| Crystal | Space group | Method | Volume [Å3/atom] |
|---|---|---|---|
| Co2IrCu2Al3 | Pmm2 | PBEsol | 12.1 |